DFT results

* second transition state in the aqueous cleavage of the Si-O bond of Si(OH)3-OSi(OH)3 (a cluster model of SiO2) by OH⁻ with N(CH3)4⁺, 3 further explicit waters, etchant at 1 mol/L, its parts already together, associative path; at this point: Si-O breaks: B3LYP-D4/C-PCM r(Si–O_leaving) 2.231 Å, imag. freq. (abs. value) 156 cm⁻¹
* second intermediate in the aqueous cleavage of the Si-O bond of Si((CH2)3NH2)(OH)2-OSiH3 (a cluster model of a low-k film or a silane's monolayer) by HF with H3O⁺, 3 further explicit waters, etchant at 1 mol/L, its parts already together, associative path; at this point: adduct: B3LYP-D4/C-PCM r(Si–O_leaving) 2.101 Å, new Si–F bond length 1.686 Å, angle between the newly bound group and the leaving group at the reaction center 173 degrees
* intermediate in the aqueous cleavage of the Si-O bond of Si(CH2NH2)(OH)2-OSiH3 (a cluster model of a low-k film or a silane's monolayer) by water, 3 further explicit waters, in pure water, associative path; at this point: adduct: B3LYP-D4/C-PCM r(Si–O_leaving) 1.771 Å
* the second transition state in the aqueous cleavage of the Si-O bond of SiF3-OSi(OH)3 (a cluster model of SiO2) by NH2OH (by its O), 3 further explicit waters, etchant at 1 mol/L, associative path; at this point: Si-O forms: B3LYP-D4/C-PCM r(Si–O_leaving) 1.673 Å, imag. freq. (abs. value) 67 cm⁻¹, d(Si–O) of the forming bond 2.836 Å, bond angle between the attacking and departing groups 76 degrees
* second intermediate in the aqueous cleavage of the Si-O bond of Si(OH)2F-OSi(OH)3 (a cluster model of SiO2) by water (helped by acetic acid), 3 further explicit waters, etchant at 1 mol/L, associative path; at this point: adduct: B3LYP-D4/C-PCM r(Si–O_leaving) 1.892 Å
* first transition state in the aqueous cleavage of the Si-O bond of Si(OH)3-OAs(OH)2 (a cluster model of arsenic-doped oxide) by F⁻, 3 further explicit waters, etchant at 1 mol/L, associative path; at this point: Si-F forms: B3LYP-D4/C-PCM r(Si–O_leaving) 1.649 Å, imag. freq. (abs. value) 164 cm⁻¹, d(Si–F) of the forming bond 2.153 Å, bond angle between the attacking and departing groups 83 degrees
* intermediate formed during Si–O scission of Si(OH)F2-OSiH3 (SiO2 model cluster) by HF2⁻ in water, 1 further explicit water, etchant at 1 mol/L, associative path; at this point: adduct: B3LYP-D4/C-PCM r(Si–O_leaving) 1.661 Å
* first intermediate in the aqueous cleavage of the Si-O bond of Si(OH)3-OH by water (helped by H3PO4), 3 further explicit waters, etchant at 1 mol/L, associative path; at this point: adduct: B3LYP-D4/C-PCM r(Si–O_leaving) 1.857 Å
* second intermediate in the aqueous cleavage of the Si-O bond of SiF3-OSO2OH (a cluster model of SiO2 in sulfuric acid) by F⁻, 3 further explicit waters, etchant at 1 mol/L, associative path; at this point: adduct: B3LYP-D4/C-PCM r(Si–O_leaving) 1.806 Å
* SiF3–OSi(OH)2F molecule in water, before the bond indicated by the dash is attacked: B3LYP-D4/C-PCM r(Si–O_leaving) 1.580 Å
* second transition state in the aqueous cleavage of the Si-O bond of SiF3-OSi(OSiH3)3 (a cluster model of SiO2) by acid hydrolysis with H3O⁺, 3 further explicit waters, etchant at 1 mol/L, associative path; at this point: H transfer: B3LYP-D4/C-PCM r(Si–O_leaving) 1.642 Å, imag. freq. (abs. value) 536 cm⁻¹
* first intermediate in the cleavage of the Si–O bond of the SiO2 cluster model Si(OH)2F-OSi(OH)3 by H3PO4 in aqueous solution, 3 further explicit waters, etchant at 1 mol/L, associative path; at this point: adduct: B3LYP-D4/C-PCM r(Si–O_leaving) 1.660 Å